MnCu2Sb (Fm-3m) was studied in WC, where its magnetization M equals 1.0 Bohr magnetons per atom.